{"formula": "Mg₂TiVIr₂Zn₂", "sg": "No. 115", "case": "1 + 1 superlattice", "xc": "DFT (r2SCAN)", "electronic density of states near the Fermi level (within about 0.4 eV) [states/eV per atom]": 0.557}
{"formula": "ZrTiGe4", "sg": "F222", "case": "1 + 1 superlattice", "xc": "PET-OMAD-S (machine-learned potential)", "volume [Å³/atom]": 17}